Simulation summary

According to r2SCAN, Ta₄FeP (P4/mcc) has a unit-cell edge length a of 6.073 Å and a c of 5.072 Å. In the lab, it shows a = 6.101, c = 5.006 Å (Nb4CoSi type, X-ray diffraction).
According to SevenNet-0 (machine-learned potential), a neutral Pd vacancy (next to 2 As and 2 Ge) in La2Pd4Ge3As (P4mm) (30-atom cell, from the pure elements) has a formation energy of 0.99 eV.
According to r2SCAN+D3(BJ)-ATM+SOC, an As(Se) center in ordered HgS₀.₅Se₀.₅ (I-42d) (1 in every 10 substituted) has a substitution energy of 1.29 eV.
According to PET-OMat-S (machine-learned potential), Pd₄Ni₄Pt (I4/mmm) has a θD^el of 326.0 K.